{"compound": "one Se atom on freestanding graphene bearing a divacancy whose 4 pore-rim carbon atoms have been exchanged for N", "system": "at the landing position", "method": "r2SCAN+rVV10", "distance along the surface normal from the sheet mid-plane [Å]": 0.09, "Bader charge on Se [e]": 1.00, "site-projected magnetic moment of Se inside its PAW sphere [μ_B]": 0.06, "distance d(Se–N) from the guest Se to the sheet's closest N [Å]": 2.00, "maximum atomic displacement Δr_max within the membrane [Å]": 0.29}